{"formula": "TlPa(BO3)2", "sg": "C2/c", "xc": "r2SCAN", "enthalpy of formation [eV/atom]": -2.8}
{"formula": "KTl2RhBr6", "sg": "P21/c", "xc": "r2SCAN+rVV10", "enthalpy of formation [eV/atom]": -1.0}
{"formula": "C17H13BF4N2O3", "sg": "P-1", "xc": "r2SCAN+rVV10", "enthalpy of formation [eV/atom]": -0.5}
{"formula": "Pd6CuAl2", "sg": "P4_2/mnm", "xc": "r2SCAN", "enthalpy of formation [eV/atom]": -0.6}
{"formula": "RbMnP3O9", "sg": "Pnma", "xc": "r2SCAN+U", "enthalpy of formation [eV/atom]": -2.5}
{"formula": "Li2TlAlSe4", "sg": "I-4", "xc": "r2SCAN+rVV10", "enthalpy of formation [eV/atom]": -1.0}
{"formula": "Ba2NiPdZn6", "sg": "Fm-3m", "xc": "r2SCAN", "enthalpy of formation [eV/atom]": -0.3}
{"formula": "Fe2NiRuP2", "sg": "Pmc2_1", "xc": "r2SCAN", "enthalpy of formation [eV/atom]": -0.4}
{"formula": "Hf3Zr2In2", "sg": "C2/m", "xc": "r2SCAN", "enthalpy of formation [eV/atom]": -0.2}
{"formula": "Zr3Mn2Si3", "sg": "Cmcm", "xc": "r2SCAN", "enthalpy of formation [eV/atom]": -0.8}
{"formula": "Hf2MnFe3", "sg": "P63/mmc", "xc": "r2SCAN", "enthalpy of formation [eV/atom]": -0.2}
{"formula": "SrFeO3", "sg": "C2221", "xc": "r2SCAN+U", "enthalpy of formation [eV/atom]": -2.2}
{"formula": "γ-magnesium hydride", "xc": "r2SCAN", "enthalpy of formation [eV/atom]": -0.3, "experimental value": "MgH2 (rutile type, P42/mnm): formation enthalpy = -74.5 kJ/mol (298 K)"}
{"formula": "MgNiIrSn", "sg": "F-43m", "xc": "r2SCAN", "enthalpy of formation [eV/atom]": -0.3}
{"formula": "Ba3InO", "sg": "Pm-3m", "xc": "r2SCAN+rVV10", "enthalpy of formation [eV/atom]": -1.4}
{"formula": "BaMg4Cu", "sg": "Pmma", "xc": "r2SCAN", "enthalpy of formation [eV/atom]": -0.1}